compound; symmetry; case; theory; remark; result
Sn₂Ag; Fm-3m; -; PET-OMAD-S (machine-learned potential); without LO-TO splitting; highest-frequency Γ mode without LO–TO splitting 112 cm⁻¹
A15 PtV₃; Pm-3n; +0.8% (001) biaxial strain; MS-PBEl; -; "mean density of states in a window of roughly ±0.2 eV centred on E_F 1.356 states/eV per atom; total energy per atom referenced to zero strain 2.453 meV atom⁻¹; direction-averaged in-plane stress σ_ip (positive for tension) 3.522 GPa"
AlLu; Pm-3m; -; optB86b-vdW; -; "mean density of states in a window of roughly ±0.2 eV centred on E_F 0.411 states/eV per atom; Fermi velocity averaged over the Fermi surface 6.371 10⁵ m/s"
NiRhF6; R-3; -1.2% biaxial strain in the (0001) plane; HSE; -; largest atomic spin magnetic moment 1.788 μB
VNbTi₄Si₄; P4/m; -; r²SCAN; -; "volumetric mass density 4.987 g/cc; average nearest-neighbor distance 2.481 Å; cell parameter a 6.580 Å; length of lattice vector c 3.442 Å; mean nearest-neighbour (NN) distance of niobium for a coordination number of 4 2.627 Å; mean nearest-neighbour (NN) distance of vanadium for a coordination number of 4 2.556 Å"
Hg2Cd2Se3Te; Pm; -; GGA-PBEsol; without LO-TO splitting; highest-frequency Γ mode without LO–TO splitting 186 cm⁻¹
Nb₂LuLaO₈; I-4; keeping the LaScNb₂O₈ lattice; r²SCAN; -; theoretical direct gap E_g,dir 4.447 eV
Nd₃LaBa₄N₄; I4mm; -; MACE-MPA-0 (machine-learned potential); -; cell volume per atom 34.0 Å^3/atom
Cu₂RuCa; R3m; -; PET-OMat-S (machine-learned potential); without LO-TO splitting; highest-frequency Γ mode without LO–TO splitting 243 cm⁻¹
NbZr₂LaO₈; I-4; -; r²SCAN; doubtful; reciprocal of the direction-averaged inverse hole effective mass 2.193 m₀
Sc₂Si₃; Imm2; -; LDA; -; cell volume per atom 17.1 Å^3/atom
AlIn₂MgSr; I-4m2; -; r²SCAN; -; "cell parameter a 4.602 Å; length of lattice vector c 12.40 Å; volumetric mass density 4.659 g/cc; average nearest-neighbor distance 2.984 Å"
Al₃GaSb₃As; Pmm2; +1.5% (100) biaxial strain; SevenNet-l3i5 (machine-learned potential); -; lowest optical-branch frequency at the BZ center (negative for an imaginary mode) 57.78 cm⁻¹
CaAg3B; P-6m2; -; MACE-MPA-0 (machine-learned potential); -; "c44 8.85 GPa; ν_H 0.368; longitudinal wave speed c_L in a polycrystal 3.573 km s⁻¹; transverse acoustic velocity v_T in polycrystalline form 1.634 km s⁻¹; Debye temperature from elastic constants 206.3 K"
La2SnSe4; C2/m; on the lattice of Y2SnSe4; HSE; -; theoretical band gap E_g 1.12 eV
Na₂HOCl; P2₁/m; -; LDA; -; cell volume per atom 14.0 Å^3/atom